Relaxed structures from a DFT study of the reaction IrCp(CO)2* → Ir(CO)2* + (Cp)* on Ir(111) precovered with 5.6 NH per nm²

They can include metastable forms and reference structures, such as a clean host or a free molecule. Learned potentials proposed many of the starting structures, and made any amorphous part.

A slab (H9Ir150N9), relaxed in rev-vdW-DF2 with the first 100 atoms held:
168
Lattice="13.643 0 0 -6.8215 11.8152 0 0 0 30" pbc="T T F"
Ir 1.364 0.788 6
Ir 4.093 0.788 6
Ir 6.821 0.788 6
Ir 9.55 0.788 6
Ir 12.279 0.788 6
Ir 0 3.151 6
Ir 2.729 3.151 6
Ir 5.457 3.151 6
Ir 8.186 3.151 6
Ir 10.914 3.151 6
Ir -1.364 5.514 6
Ir 1.364 5.514 6
Ir 4.093 5.514 6
Ir 6.822 5.514 6
Ir 9.55 5.514 6
Ir -2.729 7.877 6
Ir 0 7.877 6
Ir 2.729 7.877 6
Ir 5.457 7.877 6
Ir 8.186 7.877 6
Ir -4.093 10.24 6
Ir -1.364 10.24 6
Ir 1.364 10.24 6
Ir 4.093 10.24 6
Ir 6.822 10.24 6
Ir 0 0 8.228
Ir 2.729 0 8.228
Ir 5.457 0 8.228
Ir 8.186 0 8.228
Ir 10.914 0 8.228
Ir -1.364 2.363 8.228
Ir 1.364 2.363 8.228
Ir 4.093 2.363 8.228
Ir 6.822 2.363 8.228
Ir 9.55 2.363 8.228
Ir -2.729 4.726 8.228
Ir 0 4.726 8.228
Ir 2.729 4.726 8.228
Ir 5.457 4.726 8.228
Ir 8.186 4.726 8.228
Ir -4.093 7.089 8.228
Ir -1.364 7.089 8.228
Ir 1.364 7.089 8.228
Ir 4.093 7.089 8.228
Ir 6.821 7.089 8.228
Ir -5.457 9.452 8.228
Ir -2.729 9.452 8.228
Ir 0 9.452 8.228
Ir 2.729 9.452 8.228
Ir 5.457 9.452 8.228
Ir 0 1.575 10.456
Ir 2.729 1.575 10.456
Ir 5.457 1.575 10.456
Ir 8.186 1.575 10.456
Ir 10.914 1.575 10.456
Ir -1.364 3.938 10.456
Ir 1.364 3.938 10.456
Ir 4.093 3.938 10.456
Ir 6.822 3.938 10.456
Ir 9.55 3.938 10.456
Ir -2.729 6.301 10.456
Ir 0 6.301 10.456
Ir 2.729 6.301 10.456
Ir 5.457 6.301 10.456
Ir 8.186 6.301 10.456
Ir -4.093 8.665 10.456
Ir -1.364 8.665 10.456
Ir 1.364 8.665 10.456
Ir 4.093 8.665 10.456
Ir 6.821 8.665 10.456
Ir -5.457 11.027 10.456
Ir -2.729 11.027 10.456
Ir 0 11.027 10.456
Ir 2.729 11.027 10.456
Ir 5.457 11.027 10.456
Ir 1.364 0.788 12.684
Ir 4.093 0.788 12.684
Ir 6.821 0.788 12.684
Ir 9.55 0.788 12.684
Ir 12.279 0.788 12.684
Ir 0 3.151 12.684
Ir 2.729 3.151 12.684
Ir 5.457 3.151 12.684
Ir 8.186 3.151 12.684
Ir 10.914 3.151 12.684
Ir -1.364 5.514 12.684
Ir 1.364 5.514 12.684
Ir 4.093 5.514 12.684
Ir 6.822 5.514 12.684
Ir 9.55 5.514 12.684
Ir -2.729 7.877 12.684
Ir 0 7.877 12.684
Ir 2.729 7.877 12.684
Ir 5.457 7.877 12.684
Ir 8.186 7.877 12.684
Ir -4.093 10.24 12.684
Ir -1.364 10.24 12.684
Ir 1.364 10.24 12.684
Ir 4.093 10.24 12.684
Ir 6.822 10.24 12.684
Ir 2.726 -0.001 14.851
Ir 8.183 0.002 14.938
Ir 10.909 0.009 14.9
Ir 13.636 -0.001 14.916
Ir 4.097 2.348 14.908
Ir 1.359 2.362 14.926
Ir 6.817 2.366 14.88
Ir 9.541 2.364 14.945
Ir 12.275 2.363 14.864
Ir -0.003 4.721 14.861
Ir 2.727 4.725 14.898
Ir 5.466 4.721 14.905
Ir 8.188 4.734 14.902
Ir 10.925 4.705 14.943
Ir -4.085 7.092 14.876
Ir -1.365 7.083 14.926
Ir 1.359 7.089 14.905
Ir 4.097 7.096 14.888
Ir 6.838 7.082 14.915
Ir -2.732 9.447 14.926
Ir 5.461 9.448 14.896
Ir -5.455 9.462 14.895
Ir -0.004 9.457 14.875
Ir 2.721 9.452 14.903
Ir -1.365 11.809 14.92
Ir -0.007 1.546 17.124
Ir 5.426 1.588 17.149
Ir 10.919 1.579 17.122
Ir 4.108 3.927 17.075
Ir -2.696 6.318 17.141
Ir 0.014 6.29 17.1
Ir 2.77 6.33 17.067
Ir 5.421 6.279 17.067
Ir -1.413 8.637 17.128
Ir 1.372 8.611 17.142
Ir 6.825 8.67 17.125
Ir -2.775 11.008 17.123
Ir 2.778 11.027 17.139
Ir 5.495 10.975 17.142
Ir -5.495 11.057 17.137
Ir 2.742 1.626 17.152
Ir 1.455 3.928 17.174
Ir 9.567 3.946 17.224
Ir 6.751 3.985 17.175
Ir 4.095 8.616 17.158
Ir -4.076 8.684 17.157
Ir -0.001 10.986 17.194
Ir 8.217 1.512 17.281
Ir -1.36 3.944 17.27
Ir 8.116 6.324 17.293
N 2.709 0.025 18.387
N 6.728 0.763 18.434
N 12.283 2.262 18.428
N 8.119 3.179 18.407
N 0.122 4.779 18.409
N 9.617 5.562 18.432
N 8.17 7.995 18.442
N -0.016 9.344 18.401
N 4.119 10.205 18.413
H 2.704 0.035 19.411
H 8.126 3.206 19.432
H 0.155 4.806 19.433
H -0.025 9.321 19.426
H 4.128 10.188 19.436
H 6.721 0.749 19.459
H 12.308 2.246 19.453
H 9.638 5.545 19.457
H 8.139 8.011 19.466
